Calculated properties

| Compound | Symmetry | System | lab value | Functional | Remark | Result |
|---|---|---|---|---|---|---|
| Sc4SSe5 | C2/m | neutral V_Sc (next to 1 S and 5 Se), 30-site supercell, all Δμ = 0 relative to the elemental phases | - | HSE06 | doubtful: it includes the strain energy of another functional's geometry | formation energy 6.4 eV |
| Nb5Si3 | Fmmm | Pb_Nb (4-fold site), on 1 of 20 sublattice sites | - | r2SCAN+rVV10 | - | density of states within about 0.4 eV of the Fermi energy 0.426 states/eV per atom |
| Cu2InAlTe4 | I-42m | (100) surface, 15.2 Å slab | - | HISS | - | theoretical Eg 1.5 eV |
| Mg3Cd3S5Te | Cm | neutral V_Mg (next to 4 S), 36-atom supercell | - | r2SCAN+rVV10 | doubtful: the moment doesn't fit the electron count, so bands are partly filled on this k-mesh | total magnetization of the cell 1 μB; largest local magnetic moment (spin contribution) 0.302 μB |
| In2PAs | Cm | (010) surface, 10.6 Å film | - | r2SCAN+D3(BJ)-ATM | - | conduction band minimum below the vacuum level 4.0 eV |
| chalcopyrite CdGeAs2 | I-42d | Na_Ge, on 1 of 8 sublattice sites | - | HSE06 | - | theoretical electronic gap between occupied and empty levels 0.000 eV |
| La3Ag2Zn | P4/mmm | (110) surface, 7.9 Å slab | - | r2SCAN | - | average nearest-neighbor distance ⟨dNN⟩ 3.184 Å; height difference between the highest and lowest nuclei in the film 5.475 Å; shortest interatomic distance d_min 3.131 Å |
| V2CAs2 | R-3m | free-standing 2D crystal, 2-layer | - | HSE06+D3(BJ) | - | theoretical Eg 0.0 eV |
| Ba2Pt3AuGa4 | P-4m2 | - | - | r2SCAN+SOC | - | density of states within about 0.4 eV of the Fermi energy 0.522 states/eV per atom |
| antiperovskite Ba3SnO | - | Si_Sn, on 1 of 7 sublattice sites | - | HSE06 | - | substitutional energy 1.3 eV |
| NaHgF3 | R3c | (11-20) surface, 11.7 Å slab | - | HSE06 | - | theoretical minimum direct band gap 3.810 eV |
| CaPt2GeSi | P4/nmm | - | - | mTASK | - | density of states within about 0.4 eV of the Fermi energy 0.371 states/eV per atom |
| Ba2Pb | Pnma | (001) surface, 10.6 Å slab | - | r2SCAN | - | average nearest-neighbor distance ⟨dNN⟩ 3.571 Å; height difference between the highest and lowest nuclei in the film 9.400 Å; shortest interatomic distance d_min 3.475 Å |
| Fe2Ir | C2/m | (110) surface, 7.9 Å slab | - | PBEsol | - | density of states within about 0.2 eV of the Fermi energy 1.352 states/eV per atom; DOS spin polarization near EF -2.19 %; largest local magnetic moment (spin contribution) 2.856 μB |
| Fe6Pt2PdNi | P4mm | Ga_Pt (site 2 of 2), 12.5% Ga substitution | - | r2SCAN | - | density of states within about 0.4 eV of the Fermi energy 0.667 states/eV per atom; DOS spin polarization near EF -58.57 %; total magnetization of the cell 78.75 μB; largest local magnetic moment (spin contribution) 3.214 μB |
| Sr2Bi3 | Pnna | neutral O_i, 40-atom supercell | - | PBEsol | - | density of states within about 0.4 eV of the Fermi energy 0.351 states/eV per atom |
| orthorhombic KCNS | - | (010) surface, 16.4 Å slab | - | PBEsol | - | conduction band minimum below the vacuum level 1.9 eV |
| Mg3La4Zn | P4/mmm | neutral V_Zn, 32-site supercell, all Δμ = 0 relative to the elemental phases | - | HSE06 | doubtful: it includes the strain energy of another functional's geometry | formation energy 1.4 eV |
| CrMoCN | P3m1 | (11-20) surface, 7.0 Å slab | - | LDA | doubtful: it includes the strain energy of another functional's geometry | surface formation energy 3.4 J/m^2 |
| GeSbTe3 | R3m | free-standing 2D crystal, 3-layer | - | HSE06 | doubtful | electron work function 5.0 eV |
| La3NTeSe | P2_1/m | (110) surface, 11.4 Å slab | - | r2SCAN | - | density of states within about 0.2 eV of the Fermi energy 0.541 states/eV per atom |
| ZnTe | P6_422 | - | ZnTe (phase not stated): band gap = 2.26 eV (300 K, direct; zincblende and wurtzite not distinguished) | HSE06 | - | theoretical maximum bandgap in the neighbourhood of the Fermi energy 1.277 eV; theoretical electronic gap between occupied and empty levels 1.277 eV |
| Bi2Te3-type In2Te3 | R-3m | - | a = 4.27, c = 29.65 Å (tetradymite type, high-pressure phase) | r2SCAN+D3(BJ) | - | cell length a 4.267 Å; unit-cell parameter c 29.33 Å |
| ilmenite-type ZnSnO3 | R-3 | (10-11) surface, 4.4 Å slab | - | HSE06 | - | conduction band minimum below the vacuum level 4.6 eV |